Calculated properties

vdW-DF3-opt1 predicts that BaLaPd2Sb2 in P-3m1 has a mean atomic volume of 27.0 Å³ per atom. PET-OMat-S (machine-learned potential) gives ReRh2 in Immm (remark: without LO-TO splitting) a maximum zone-center phonon frequency (no LO-TO splitting) of 232 cm^-1. HSE06+D3(BJ) gives In2SeS5 in P1, #1 a calculated bandgap energy of 2.01 eV. HSE06 predicts that Al2S2Se in I4_1md, #109 (on the lattice of Ga2S2Se) has a calculated bandgap energy of 3.86 eV. rVV10 gives ZrPt2SSe5 in P3m1 a mean atomic volume of 22.7 Å³ per atom. r²SCAN predicts that Ag2HgSiS4 in Pmn2_1, #31 has a directionally averaged hole effective mass (harmonic mean) of 0.870 m₀. TM predicts that YAgAs in P63/mmc has a mean atomic volume of 20.5 Å³ per atom. PET-OMAD-S (machine-learned potential) predicts that Ba2Zr2AsP in Imma has a mean atomic volume of 31.5 Å³ per atom. LDA gives Cr6AlGe in Pm-3, #200 a density of states within about 0.2 eV of the Fermi energy of 0.725 states/eV per atom. When unstrained LiTaO3 (R3c) is measured, the refractive index is 2.14 (single crystal). HSE06+BSE predicts that LiNbO3-type lithium tantalate (+4.5% biaxial strain in the (0001) plane) has an Eb (lowest direct exciton) of 0.598 eV, an E_opt (first bright exciton) of 4.693 eV and a refractive index n at 589 nm with electron-hole interaction of 2.302. r2SCAN+rVV10 gives LiFe2IO6 in R3, #146 a calculated bandgap energy of 1.58 eV. PET-MAD-S 1.6 (machine-learned potential) predicts that MgTiRuIr in F-43m, #216 (-2% biaxial strain in the (111) plane) has a lowest optical-branch frequency at the BZ center (negative for an imaginary mode) of 175.4 cm^-1. LDA gives NaSr2LiCl6 in R3, #146 (remark: doubtful: it includes the strain energy of another functional's geometry) a formation energy of -2.37 eV/atom. MACE-MPA-0 (machine-learned potential) predicts that Hf4Nb4ZnIn in Cmmm, #65 has a polycrystalline shear modulus in the Voigt-Reuss-Hill approximation of 37.97 GPa, a VRH-averaged elastic modulus E of 103.0 GPa, a highest Gamma-point phonon wavenumber of the calculated cell of 186.8 cm^-1, an energy relative to the composition-weighted average of Hf2Nb2In and Hf2Nb2Zn in their I4/mmm forms of 2.597 meV per atom, a νH of 0.357 and a polycrystalline P-wave velocity of 4.005 km s⁻¹. r²SCAN gives Cd5HgTe6 in P3m1, #156 a lattice constant a of 4.634 angstrom, a unit cell dimension c of 22.80 angstrom, a mass per unit volume of 5.987 g/cm³ and a mean NN distance of 2.840 angstrom. rev-vdW-DF2 gives NbTa2Mo in Fm-3m, #225 a mean atomic volume of 17.2 Å³ per atom. GGA-PBEsol predicts that YZnNiSn2 in I-4m2 has a density of states within about 0.2 eV of the Fermi energy of 0.237 states/eV per atom. r²SCAN gives CaSbO2Cl in P2_1/m, #11 a mean atomic volume of 19.1 Å³ per atom. LDA gives BaGeF6 in Fm-3m a polycrystalline shear modulus in the Voigt-Reuss-Hill approximation of 17.04 GPa, a VRH-averaged elastic modulus E of 46.66 GPa, a second-order elastic constant C11 of 159.9 GPa, a second-order elastic constant C12 of 9.26 GPa and a second-order elastic constant C44 of 1.76 GPa. r²SCAN predicts that Ag2ZnSiS2Te2 in C2, #5 has a formation energy of -0.38 eV/atom. PET-MAD-S 1.6 (machine-learned potential) gives Sc2AlN3 in I4/mmm, #139 (+2.25% uniaxial strain along [001]) an elastic strain energy of 5.154 meV per atom and a uniaxial stress (tension positive) of 6.736 GPa. GGA-PBEsol predicts that calcium nitride fluoride in R-3m, #166 (remark: without LO-TO splitting) has a maximum zone-center phonon frequency (no LO-TO splitting) of 480 cm^-1. r2SCAN+SOC predicts that AgCuGa2Te3S in Cm, #8 (+3% biaxial strain in the (001) plane, other dimensions held) has an elastic strain energy of 16.26 meV per atom and a mean in-plane stress (negative in compression) of 3.066 GPa. r²SCAN predicts that VCuAl in I4mm, #107 has a ρ(300 K) of 26.6 μΩ·cm.